Calculated properties

Task: estimate the RPBE result for near-interface Si dangling bond (back bonds: 2 Si, 1 O) in SiO2 on Si(001) (1.2 Å into the Si from interface 1, total charge 0, reaction: Si-H + HF → Si-F + H2) (remark: one path at one site in one model; the reactants have a lower arrangement; not checked against measurements).
Answer: forward barrier 0.86 eV and reaction energy (final less initial state) -1.60 eV

Task: estimate the r2SCAN+rVV10 result for a Si dangling bond with two C back-bonds and one N back-bond near the nitridated SiO₂/4H-SiC(112̄0) interface (0.6 Å into the 4H-SiC from interface 1, total charge 0, reaction: Si-F + H2O → Si-OH + HF) (remark: one path at one site in one model; an end point may not be fully relaxed; the reactants have a lower arrangement; not checked against measurements).
Answer: forward barrier 1.12 eV and reaction energy (final less initial state) 0.71 eV